First-principles data

1. initially bare Al(110), after adsorbing 6.7 N per nm², 0.90 nm² cell: r2SCAN+rVV10 (remark: a rebuilt layer, which a real surface needn't reach; from a provisional projection) average ICOHP between added N and its bonded Al neighbors (4 in all, at least one more than 0.6 Å above it) -5.22 eV, average ICOBI(N–Al) (added N bound to 4 Al, one or more of which sit over 0.6 Å above it) 0.57